Crystal  Space group  Case  Method  Result
orthorhombic silver iron sulfide (AgFeS2)  Pna21, orthorhombic  -  DFT (r2SCAN)  enthalpy of formation -0.4 eV per atom
monoclinic Rh5AgSn2  C2/m, monoclinic  -  DFT (r2SCAN)  enthalpy of formation -0.2 eV per atom
cubic cobalt digermanide (CoGe2)  Fm-3m, cubic  -  DFT (r2SCAN)  enthalpy of formation 0.0 eV per atom
orthorhombic NiPtSi2(110) surface  Pmc21, orthorhombic  non-spin-polarized  DFT (r2SCAN)  surface energy γ 1.4 J m⁻²
triclinic Cs2InBTe5  P-1, triclinic  -  r2SCAN+rVV10  mean atomic volume 39 Å3/atom
triclinic K10Na8Ge16O  P1, triclinic  -  hybrid DFT (HSE06)  calculated electronic band gap 1.4 eV
orthorhombic BaPb2Ti2O7  Imm2, orthorhombic  -  DFT (r2SCAN)  net magnetization 0.0 μ_B/atom
rhombohedral CaTaN2  R-3m, rhombohedral  -  DFT (r2SCAN)  ρ_calc 8.61 g/cc; energy above the convex hull of competing phases 16 meV/atom; cohesive energy per atom 6.34 eV per atom; total DOS at the Fermi energy 0.31 per eV per atom
orthorhombic Zr2AlSi2  Immm, orthorhombic  elements: metals  DFT (r2SCAN)  lowest energy change on exchanging the positions of two dissimilar atoms 1.23 eV
cubic Ca2Pt2O7  Fd-3m, cubic  -  DFT (r2SCAN)  ρ_calc 7.25 g/cc; energy above the convex hull of competing phases 39 meV/atom; cohesive energy per atom 4.81 eV per atom; total DOS at the Fermi energy 0.49 per eV per atom
tetragonal Ta3W2In  P4/nmm, tetragonal  -  r2SCAN, with faces that a learned potential relaxed and DFT didn't  formation energy of a 5 nm nanoparticle from MLIP-relaxed slabs (no DFT relaxation) 0.254 eV per atom
orthorhombic hafnium monosilicide (HfSi)  Cmcm, orthorhombic  -  DFT (PBEsol)  shear modulus G 101 GPa; tensile modulus 250 GPa
Cu12Hg5InSn5BSe18S6  P1  -  r2SCANh  calculated electronic band gap 0.4 eV
orthorhombic SrTi2O5  Cmcm, orthorhombic  -  hybrid DFT (HSE06)  calculated smallest valence-to-conduction band separation at the same k-point 4.95 eV; ρ_calc 3.42 g/cc
hexagonal TaMoN2(20-21) surface  P-6m2, hexagonal  -  DFT (r2SCAN)  surface energy γ 2.1 J m⁻²
tetragonal Rh4ZnGa2Bi  I4/mmm, tetragonal  -  DFT (r2SCAN)  enthalpy of formation -0.5 eV per atom